Calculated properties

- InGaZnO4 quenched into the amorphous state at 3 K ps⁻¹, Zn atom (bonded to 4 O; 3.22 Å from the defect) at interstitial H (charge -1; as H on metal; nearest metals Ga at 1.6 Å, In at 2.1 Å, Zn at 2.6 Å, Zn at 3.2 Å and Zn at 3.3 Å): LAK on r2SCAN geometries (remark: such values missed their lab check; a learned potential made the glass; usually not the lowest form at this charge; includes a lasting rearrangement of the glass; the sign means little, as η is near 1) QCC C_Q for Zn-67 17.8 MHz
- reaction MoHCp2* → MoCp2* + H* on Mo(321): optB88-vdW//rev-vdW-DF2 (remark: this method puts whole depositions too far uphill) reaction energy with each species adsorbed separately -0.30 eV
- amorphous In-Ga-Zn oxide (In:Ga:Zn = 4:2:3), O atom (bonded to 2 In, 1 Ga and 1 Zn at 1.87 to 2.19 Å), defect-free, quenched sample 5: r2SCAN with semicore states (remark: such values missed their lab check; a learned potential made the glass) ¹⁷O C_Q -3.09 MHz
- reaction Rh(C2H4)(acac)* → Rh(acac)* + C2H4* on Rh(111), acac: acetylacetonate: harmonic transition-state theory on RPBE//rev-vdW-DF2 (remark: the saddle has no imaginary mode on a rigid slab) log10 of the rate constant of the forward reaction in s⁻¹ at 200 °C 12.1, log10 of the rate constant of the forward reaction in s⁻¹ at 300 °C 12.3, log10 of the rate constant of the forward reaction in s⁻¹ at 400 °C 12.5, log10 kb (s⁻¹ per site, unit coverages) at 300 °C 10.3
- Si0.5Ge0.5(100)-(2×1), with one F on each dimer atom, etch step (*Ge)2SiF2 + H(g) → (*Ge)SiHF2 + *Ge• (H• breaking the Si-Ge back bond, from the Si side; once the site has reacted with 1 F2), one Si at the site coordinated before the step to F at 1.58 and 1.59 Å and Ge at 2.37 and 2.37 Å, 1.22 nm² simulation cell: r2SCAN+rVV10 (remark: its electronic state is in doubt; one random arrangement of the alloy) d(Si–H) of the new bond in the product 1.47 angstrom
- TiAlN2 in I41/amd, Ru migration by the interstitial mechanism, an ordered alloy: r2SCAN Bader charge of Ru in the lowest-energy configuration -0.78 e, local magnetic moment on Ru in the most stable configuration 0.0 Bohr magnetons, relaxation volume Ω_rel of the lowest-energy state 26.3 Å3, minimum Ru-N distance in the ground state 1.94 angstrom, minimum Ru-Al distance in the ground state 2.13 angstrom, minimum Ru-Ti distance in the ground state 2.31 angstrom
- argutite (GeO2), Zr-on-Ge substitution (ZrGe): DD-RSH-CAM no-phonon line energy for electron trapping by the defect in charge state +1 4.34 eV, relaxation energy for electron capture in charge state +1 1.53 eV, average vibrational quantum for electron capture by a centre of charge +1 59 meV, Huang–Rhys factor S (lower bound, electron capture, q = +1) 25.8, classical nonradiative multiphonon (NMP) barrier for electron capture in charge state +1 1.28 eV, peak emission energy Eem for electron capture at charge +1 (if radiative) 2.80 eV
- decomposition of chemisorbed or physisorbed AlCl4 to surface-bound AlCl3 and Cl on Al/Ir-terminated IrAl(110): harmonic transition-state theory on rev-vdW-DF2 (remark: this method missed its lab check on barriers; an earlier saddle may be higher) log10 of the rate constant of the forward reaction in s⁻¹ at 200 °C 10.3, log10 of the rate constant of the forward reaction in s⁻¹ at 300 °C 10.7, log10 of the rate constant of the forward reaction in s⁻¹ at 400 °C 11.0, log10 kb (s⁻¹ per site, unit coverages) at 300 °C 5.5